Calculated properties

CsCuS (space group Cmcm) was studied in SCAN, where its calculated direct gap Eg,dir equals 1.871 eV. cubic LiBC4As4 (space group P-43m) was studied in r²SCAN+D3(BJ)-ATM, where its harmonic average of the effective mass of holes over crystal directions equals 2.186 m_e. Within PBEsol+DMFT, Ru2AlSn (space group P4/mmm) is found to have a largest persistent d-electron local moment in the paramagnet of 0.064 Bohr magnetons, a largest equal-time local magnetic moment of any d shell of 1.395 Bohr magnetons and an effective mass enhancement of 1.140. Within r2SCAN, cubic Cs2AgRhCl6 (space group Fm-3m) is found to have a lowest Γ-point phonon frequency excluding acoustic modes (imaginary reported as negative) of 56.14 cm⁻¹, an orientation-averaged phonon thermal conductivity at 300 K of 0.751 W/m·K and a directionally averaged lattice thermal conductivity at 300 K without isotope scattering of 0.757 W/m·K. Within PBEsol, CaTlO6Br (space group P312) (on the lattice of CaTlO6I) (remark: doubtful) is found to have a total (electronic + ionic) dielectric constant of 18.3. tetragonal TiPtPdZn (space group I-4m2) (same cell size and shape as ScPtPdZn) was studied in HSE06, where its calculated bandgap equals 0.00 eV. tetragonal Mg2Sc2Au2AgZn (space group P-4m2) was studied in PBEsol (remark: without LO-TO splitting), where its maximum zone-center phonon frequency (no LO-TO splitting) equals 262 cm⁻¹. WMo2Mn (space group F-43m) was studied in r2SCAN, where its volume per atom equals 14.5 Å³ per atom.